1. amorphous-phase InGaZnO₄, O atom (bonded to 2 In and 1 Ga; to 3 In and 1 Ga without the defect; 2.89 Å from the defect) at an O vacancy holding one H (charge -1; as H on metal; the missing O was bonded to 1 In, 2 Ga and 1 Zn; nearest metals Ga at 2.0 Å, Zn at 2.0 Å, Ga at 2.2 Å, In at 2.4 Å and Zn at 3.3 Å): HSE06 on r²SCAN geometries (remark: such values missed their lab check; a learned potential made the glass; it may ionize in a larger cell; metals trap two of the electrons, and in HSE06 such forms are almost never as stable as charge +1) quadrupole coupling C_Q of ¹⁷O -5.08 MHz
2. amorphous In-Ga-Zn oxide (In:Ga:Zn = 1:1:2), O atom (bonded to 1 In, 1 Ga and 2 Zn; to 1 In, 1 Ga and 1 Zn without the defect; 3.52 Å from the defect) at an O vacancy (charge +2; the missing O was bonded to 1 In and 3 Zn; nearest metals Zn at 2.0 Å, Zn at 2.0 Å, Zn at 2.3 Å, In at 2.4 Å and In at 3.3 Å): HSE06 on r²SCAN geometries (remark: such values missed their lab check; a learned potential made the glass; includes a lasting rearrangement of the glass) quadrupole coupling C_Q of ¹⁷O 3.64 MHz
3. amorphous In-Zn oxide (In:Zn = 1:3), O atom (bonded to 2 In and 2 Zn; 3.91 Å from the defect) at interstitial H (charge -1; as a hydroxyl; nearest metals Zn at 2.4 Å, Zn at 2.5 Å, Zn at 2.6 Å, Zn at 2.6 Å and Zn at 2.7 Å): LAK on r²SCAN geometries (remark: such values missed their lab check; a learned potential made the glass; it may ionize in a larger cell; metals trap two of the electrons, and in HSE06 such forms are almost never as stable as charge +1) quadrupole coupling C_Q of ¹⁷O -1.86 MHz
4. amorphous In-Ga-Zn oxide (In:Ga:Zn = 3:1:1), O atom (bonded to 2 In and 1 Ga at 1.80 to 2.12 Å), defect-free, quenched sample 1: LAK on r²SCAN geometries (remark: such values missed their lab check; a learned potential made the glass) quadrupole coupling C_Q of ¹⁷O 4.78 MHz